* In-Ga-O in the amorphous phase (In:Ga at. ratio 1:1), O atom (of those within 4 Å) whose 1s level changes most at an O vacancy (charge 0): LAK with a full core hole on r²SCAN geometries (remark: such values missed their lab check; a learned potential made the glass; some sites may ionize in a larger cell; some sites aren't minima in HSE06; some sites include a lasting rearrangement of the glass) E_centroid (O K-edge XAS, 528–548 eV, 1 eV broadening, calibrated to expt. ZnO peak, avg. of the 3 sites bonded to 3 In + 1 Ga) 538.29 eV, E_centroid (O K-edge XAS, 528–548 eV, 1 eV broadening, calibrated to expt. ZnO peak, avg. of the 5 sites bonded to 1 In + 2 Ga) 538.99 eV, O K-edge onset shift relative to the same atom without the defect, averaged over 32 sites -0.32 eV, shift in the O K-edge onset energy relative to the same atom in the defect-free structure, lowest value among 32 sites -1.28 eV, shift of the O K-edge absorption threshold with respect to the same atom in the absence of the defect, maximum across 32 sites 0.43 eV, site-to-site variation in the shift of the oxygen K-edge onset (1σ, 32 sites) 0.34 eV
* wurtzite ZnO, F incorporated on the O sublattice complexed with a H interstitial defect, μ_tot(q = +1) = 1 μB, μ_tot(q = 0) = 0 μB: HISS (remark: one charge is never the lowest (negative U); the pair isn't bound at some charges; such values missed their lab check) vertical photoluminescence energy for electron capture at charge +1 0.23 eV, vertical defect-to-conduction-band transition energy, initial charge 0 3.32 eV, E_em^vert (h⁺ capture, initial q = 0) 0.14 eV, Franck-Condon photoionization energy for hole release from charge +1 3.23 eV
* zircon-type ZrSiO4, Ag incorporated on the Si sublattice: DD-RSH-CAM d_min(Ag–O), q = +3 1.83 angstrom, Ag displacement from the ideal lattice site, charge state +3 1.20 angstrom, d_min(Ag–O), q = +2 1.83 angstrom, Ag displacement from the ideal lattice site, charge state +2 1.12 angstrom, d_min(Ag–O), q = +1 1.86 angstrom, Ag displacement from the ideal lattice site, charge state +1 1.03 angstrom
* Ru(0001) with a (2×2) O adlayer at quarter-monolayer coverage in hcp hollows, band of the C-C stretch of CH bonded to two C and Pt (mixed with the bend of CH bonded to two C and Pt; the 3rd highest in wavenumber of 4 such; one mode per cell) at the reacting site after the step Pt(MeCp)Me3 → C9H15Pt* + H* (Pt(MeCp)Me3 dissociates at a C-H bond of the ring's methyl), cell area 1.0 nm²: rev-vdW-DF2 (remark: the product may have lower forms) average length of the stretching bonds 1.460 angstrom
* amorphous As2Se3, one NO molecule, at one cell's lowest site, centred 2.8 Å from the nearest atom of the undisturbed glass, closest contact N to Se 2.75 Å: r²SCAN+rVV10 (remark: not checked against measurements; a learned potential made the glass; the search can miss sites where the gas takes an electron or reacts) solution energy E_sol (gas-phase reference, negative = bound) -0.36 eV, solution-energy zero-point correction ΔE_ZPE 0.03 eV
* N vacancy near the interface of SiO2 on Si3N4 (model 2), 4.9 Å deep in the a-Si3N4 layer measured from interface 2, bonded to 3 Si: DFT-HSE06 (remark: one site in one model; the carrier is trapped on other atoms nearby; its rebonding leaves an atom further out short of a bond) M_tot (spin) for charge state +2 1 μ_B, shortest Si···Si separation across the vacancy, charge state +2 2.94 angstrom, Hirshfeld spin moment of the Si atom carrying the most spin, charge state +2 0.51 μ_B
* hydroxylated monoclinic HfO2(-111) (2.3 terminal OH nm⁻², 2.3 bridging OH nm⁻²), etch step *Hf + *OH + HF(g) + HF(g) → *Hf-F + HF(g) + H2O(g) (HF turning OH into H2O, with a second HF as the proton's relay), 1.31 nm² surface cell: r²SCAN+rVV10 (remark: not checked against measurements; a better way to the gas may need less) energy to desorb both gaseous products 2.53 eV
* gas-phase ligand exchange AlH(CH3CH(CH3)O)(CH3) + SiH4 → AlH2(CH3CH(CH3)O) + SiH3CH3: PBE0-D3(BJ)//ωB97X-D3(BJ) (remark: not checked against measurements) H(products) − H(reactants) at 298 K 6.3 kJ mol⁻¹
* cubic C [No. 227], S substituting for C at the 30° Shockley partial, Burgers vector 1/6⟨112⟩, line along ⟨110⟩, glide plane (111), core structure: glide set, with its core atoms paired along the line, one defect per 10.1 Å of line: HSE06 on r²SCAN geometries (remark: not checked against measurements) equilibrium charge state q at the dislocation core for E_F = E_VBM + E_g/2 0.00 e, ground-state charge of the defect in bulk material away from the dislocation, E_F at the middle of the band gap 1 e, (+2/+1) transition level above the bulk valence band maximum for the defect at the dislocation core 0.70 eV, (+1/0) transition level above the bulk valence band maximum for the defect at the dislocation core 1.82 eV, (0/-1) transition level above the bulk valence band maximum for the defect at the dislocation core 4.60 eV, ε(+2/+1) − E_VBM in the bulk 2.45 eV
* free-standing (100) slab of polar orthorhombic (Pca21) ZrO2 with 6 cation layers, c-polar, clean 1×2 slab cell, 1 Hf substituting Zr per 51 Å² cell, dopants in the top cation layer: one-shot HSE06 on r²SCAN+rVV10 orbitals and geometries (remark: not checked against measurements; the doped film is only metastable) solution energy (taking up monoclinic HfO2 and giving off monoclinic ZrO2) 0.085 eV per Hf
* InGaZnO4 in the amorphous state, O atom (bonded to 2 Ga and 1 Zn; 3.30 Å from the defect) at an O vacancy with one H 4.2 Å away (charge -1; as H on metal; the missing O was bonded to 2 In, 1 Ga and 1 Zn; the metals nearest to the vacant site are In at 1.6 Å, In at 2.0 Å, Zn at 2.2 Å, Ga at 3.3 Å and Ga at 3.4 Å): LAK on r²SCAN geometries (remark: such values missed their lab check; a learned potential made the glass; metals trap two of the electrons, and in HSE06 such forms are almost never as stable as charge +1) ¹⁷O QCC (C_Q) 5.16 MHz
* Mo2C [Pbcn], Ga on C's site: optB86b-vdW on r²SCAN geometries (remark: not checked against measurements) Ga impurity formation energy, referenced to bulk Ga and diamond 4.56 eV
* amorphous phase of In-Ga-Zn-O with 2:3:1 cation stoichiometry, O atom (bonded to 1 In and 2 Ga; 3.05 Å from the defect) at an O vacancy (charge +2; the missing O was bonded to 1 In and 2 Ga; nearest metals Ga at 2.0 Å, In at 2.0 Å, Ga at 3.0 Å, Ga at 3.1 Å and Ga at 3.5 Å): HSE06 on r²SCAN geometries (remark: such values missed their lab check; a learned potential made the glass) ¹⁷O QCC (C_Q) 5.43 MHz
* Ga-Zn-O in the amorphous phase (Ga:Zn at. ratio 5:1), Ga atom (bonded to 4 O at 1.84 to 1.90 Å) (the lower in coupling of 2 such), non-defective cell, melt-quench realization 7: LAK on r²SCAN geometries (remark: such values missed their lab check; a learned potential made the glass; the sign means little, as η is near 1) ⁷¹Ga quadrupolar coupling constant C_Q 14.7 MHz
* α-GaN, Mn incorporated on the Ga sublattice complexed with Sn incorporated on the Ga sublattice, charge 0, spin 5/2, about C1 symmetry, nucleus: Ga with 4 N at 1.90 to 1.98 Å, 3.23 Å from the atom with the most spin, the higher in isotropic coupling's size of 2 such: DFT-HSE06 (remark: the isotropic part lacks core polarization) Fermi contact term for ⁶⁹Ga 10.0 MHz, b(⁶⁹Ga) (axial hf term, A∥ = a + 2b) 0.60 MHz
* Hf-site Nb near the a-HfO2/a-SiO2 interface, 0.2 Å deep in the a-HfO2 layer measured from interface 2, bonded to 7 O: HISS (remark: one site in one model; a metastable level in HSE06; includes a wider rearrangement of the stack; not converged with the cell's size; the same calculation in HSE06 missed its lab check) Fermi level above the amorphous HfO2 VBM at which charge states -2 and -3 have equal formation energy 4.76 eV